First-principles data

## (100)-oriented InGaAlSb₃ surface [#44], 4.4-Å-thick slab
PBE+D3 results
ionization energy: 4.68 eV

## Hf₃ZrSe₈ [#12], 2D sheet, layer count 2
rev-vdW-DF2 results
computed smallest direct gap: 0.465 eV